## monoclinic GaAl2Sc3N6 in C2/m
GGA-PBE results
remark: doubtful
electron band mass: 0.42 m0

## monoclinic TiHf2S6 in C2/m, 2D sheet, 2L
WC results
IP: 6.09 eV